First-principles data

Formula; Symmetry; System; Theory; Remark; Electron affinity [eV]
cubic Cs2RbFeF6(110) slab; Fm-3m, #225; film 13.0 angstroms in thickness; HISS; -; 2.0
rhombohedral CdHg3S2Te2(11-20) slab; R3m, #160; film 10.9 angstroms in thickness; HISS; -; 4.5
Ca2MnO4; -; (010) film, about 14 Å thick (on the ordered crystal's own axes), with Pb for the outermost Ca; r2SCAN meta-GGA; -; 3.7
cubic Mg6Bi2N(111) slab; Fm-3m, #225; film 10.4 angstroms in thickness; r2SCAN meta-GGA; -; 3.3
rhombohedral PbZnTe2; R3m, #160; nanosheet, 3-layer; r2SCAN+D3(BJ); doubtful; 4.4
Cs2OsO2F4; C2/m; (010) surface, 9.5 Å film; DFT (PBEsol); -; 4.2
orthorhombic BiAlO3(100) slab; Pnma, #62; film 8.1 angstroms in thickness; DFT (PBEsol); -; 3.2
monoclinic LiMgCl2Br(010) slab; P21/m, #11; film 9.4 angstroms in thickness; r2SCAN+D3(BJ); -; 1.9
Mo2SSe3; -; Te substituting for Se (site 2 of 3) in a sheet, 1 in 18; DFT (PBEsol); doubtful; 4.1
monoclinic LuNbO4 (lutetium niobate); C2/m, #12; (001) face, film 13.5 angstroms in thickness; HSE06 hybrid DFT; -; 3.6
rhombohedral HfSeH2; R-3m, #166; nanosheet, 2-layer; rVV10; -; 4.8
Pb3CdSnS5; R3m; (11-20) surface, 8.2 Å film; HSE06 hybrid DFT; -; 3.0